Simulation summary

r²SCAN run on F-43m InSb containing 2.3×10²⁰ cm⁻³ of Se_Sb defects (1.56% of Sb sites), periodic impurity array (q = 0), undoped r2SCAN+rVV10 latt. params., w/o SOC (remark: not checked against measurements; the band is ill-defined at some k-points) finished: band velocity renormalization v/v_undoped at the Fermi surface (corrected for Brillouin-zone folding) = 0.99, Fermi-surface spectral weight of the unfolded band = 95 %, selenium admixture in the band at the Fermi energy = 1.2 %, contribution of the replaced host atom to the band at the Fermi surface before doping = 0.7 %
r²SCAN run on F-43m InP containing 3.1×10²⁰ cm⁻³ of As_P defects (1.56% of P sites), periodic impurity array (q = 0), undoped r2SCAN+rVV10 latt. params., w/o SOC (remark: not checked against measurements) finished: CB velocity ratio (doped/undoped, corrected for zone folding, at the EF expected for 1 e⁻ per dopant) = 1, spectral weight of the unfolded conduction band at the hypothetical EF for n = N_dopant = 100 %, As character of the CB (at EF for 1 e⁻ per dopant) = 0.5 %, site-projected conduction-band weight (replaced atom, before doping, at the level reached with one electron per dopant) = 0.6 %